Computed values

Q: What does PBEsol give for substitutional Se on the Ni site (SeNi) in Ba3NiO4 (#167) (1 in 4)?
A: The substitution energy is 0.49 eV.

Q: What does PET-OMat-S (machine-learned potential) give for substitutional Ag on the Ir site (AgIr) (next to 7 Ir and 5 Ti) in TiIr2 (#12) (1 in 24)?
A: The substitution energy is 1.64 eV.

Task: estimate the MACE-MPA-0 (machine-learned potential) result for substitutional Sn on the Sb site (SnSb) (site 3 of 3) in Ga2AlAsSb2 (#3) (1 in 8).
Answer: substitution energy 0.55 eV

Q: What does PBEsol give for substitutional Hg on the Ag site (HgAg) (8-fold site) in Ag2CuAsO4 (#1) (1 in 10)?
A: The substitution energy is -0.05 eV.

Q: What does r2SCAN+rVV10 give for Na substituting for Pb (site 1 of 4) in Pb4Sn2Se5Te (P3m1) (1 in 12) (remark: doubtful: it includes the strain energy of another functional's geometry)?
A: The substitution energy is -0.81 eV.

Task: estimate the SevenNet-l3i5+D3(BJ) (machine-learned potential) result for substitutional O on the F site (OF) in Cs2RbGaF6 (#225) (1 in 18).
Answer: substitution energy 4.00 eV

Task: estimate the rev-vdW-DF2 result for Sb substituting for Se (site 1 of 3) in TaW3S2Se6 (P-6m2) (1 in 18) (remark: doubtful: it includes the strain energy of another functional's geometry).
Answer: substitution energy 1.92 eV

Task: estimate the PBEsol result for substitutional S on the Fe site (SFe) in LiLa2FeO6 (#148) (1 in 4) (remark: not the ground state).
Answer: substitution energy -0.27 eV